Simulation summary

ωB97M-V//r²SCAN+rVV10 gives the reaction HfCl4 → HfCl3* + Cl* at a full inhibitor layer of isopropanol (bound by iPrOH + OH* → C3H7O* + H2O; 5.0 per nm²) on amorphous HfO2 with 6.7×10¹⁴ OH/cm² (1.19 nm² supercell) (remark: not checked against measurements; from a constrained structure, not a true saddle; one patch of a glass that a learned potential made) an apparent barrier (transition state vs. separated reactants) of 0.41 eV, an activation barrier from the adsorbed state of 0.94 eV and a change in transition-state energy due to the inhibitor (inhibited − uninhibited, most favorable site on each) of 2.96 eV.